According to DFT-r2SCAN, Ti8C4N3 (C2/m) has a surface energy of the lowest termination of the easiest face of 1.70 J/m² and a work function of the lowest termination of the easiest face of 3.32 eV.
At the r²SCAN+rVV10 level, CdIn2SnAs4 (I-42m) shows a surface energy of the lowest termination of the easiest face of 0.68 J/m².
According to DFT-r2SCAN, GaTi4C2 (P63/mmc, No. 194) has a surface energy of the lowest termination of the easiest face of 2.06 J/m² and a work function of the lowest termination of the easiest face of 4.74 eV.
According to r²SCAN+rVV10, MnZrGe (Pnma, No. 62) has a surface energy of the lowest termination of the easiest face of 2.00 J/m².
At the DFT-r2SCAN level, SnHf2 (P63/mmc, No. 194) shows a surface energy of the lowest termination of the easiest face of 1.37 J/m² and a work function of the lowest termination of the easiest face of 4.15 eV.
According to DFT-r2SCAN, In2Y6O (Fm-3m, No. 225) has a surface energy of the lowest termination of the easiest face of 0.85 J/m² and a work function of the lowest termination of the easiest face of 3.45 eV.
At the DFT-r2SCAN level, SnSc4O (C2/c, No. 15) shows a surface energy of the lowest termination of the easiest face of 1.15 J/m² and a work function of the lowest termination of the easiest face of 3.81 eV.
According to DFT-PBEsol, BiZrY (I4/mmm, No. 139) has a surface energy of the lowest termination of the easiest face of 0.64 J/m² and a work function of the lowest termination of the easiest face of 4.05 eV.
According to DFT-r2SCAN, Nb2HfC3 (P-3m1, No. 164) has a surface energy of the lowest termination of the easiest face of 1.66 J/m² and a work function of the lowest termination of the easiest face of 3.49 eV.
According to r²SCAN+rVV10, GeSb4Te4 (P-3m1, No. 164) has a surface energy of the lowest termination of the easiest face of 0.18 J/m² and a work function of the lowest termination of the easiest face of 4.22 eV.
At the r²SCAN+rVV10 level, pyrite-type PdAs2 shows a surface energy of the lowest termination of the easiest face of 1.07 J/m².
At the DFT-r2SCAN level, HfGeS (P4/nmm, No. 129) shows a surface energy of the lowest termination of the easiest face of 0.51 J/m² and a work function of the lowest termination of the easiest face of 4.55 eV.
According to DFT-r2SCAN, IrMn5 (Cmmm, No. 65) has a surface energy of the lowest termination of the easiest face of 1.79 J/m² and a work function of the lowest termination of the easiest face of 4.65 eV.
At the DFT-r2SCAN level, In2Mg3Sc3 (P4/mmm, No. 123) shows a surface energy of the lowest termination of the easiest face of 0.72 J/m² and a work function of the lowest termination of the easiest face of 3.21 eV.
At the DFT-r2SCAN level, MnFe2Sn3 (Cmmm) shows a surface energy of the lowest termination of the easiest face of 0.47 J/m² and a work function of the lowest termination of the easiest face of 4.58 eV.
According to DFT-r2SCAN, Rh5GeSi2 (Pbam) has a surface energy of the lowest termination of the easiest face of 1.57 J/m² and a work function of the lowest termination of the easiest face of 4.79 eV.
At the DFT-r2SCAN level, θ-TaN (P-6m2) shows a surface energy of the lowest termination of the easiest face of 3.10 J/m² and a work function of the lowest termination of the easiest face of 3.82 eV.
At the DFT-r2SCAN level, Tc2WHf (Fm-3m, No. 225) shows a surface energy of the lowest termination of the easiest face of 2.82 J/m² and a work function of the lowest termination of the easiest face of 4.43 eV.
At the DFT-r2SCAN level, Sr3Au2 (R-3) shows a surface energy of the lowest termination of the easiest face of 0.39 J/m² and a work function of the lowest termination of the easiest face of 2.58 eV.
According to DFT-r2SCAN, Al23B50 (P-1) has a surface energy of the lowest termination of the easiest face of 1.41 J/m² and a work function of the lowest termination of the easiest face of 4.63 eV.
At the DFT-r2SCAN level, Be2Nb2Ta (P4/mbm, No. 127) shows a surface energy of the lowest termination of the easiest face of 2.36 J/m² and a work function of the lowest termination of the easiest face of 4.37 eV.
At the r²SCAN+rVV10 level, NiMn2 (Immm, No. 71) shows a surface energy of the lowest termination of the easiest face of 1.91 J/m² and a work function of the lowest termination of the easiest face of 4.70 eV.
According to DFT-r2SCAN, BiRhLi (P4/nmm, No. 129) has a surface energy of the lowest termination of the easiest face of 0.27 J/m² and a work function of the lowest termination of the easiest face of 3.29 eV.
At the r²SCAN+rVV10 level, CoY4Te (Pnma, No. 62) shows a surface energy of the lowest termination of the easiest face of 0.93 J/m².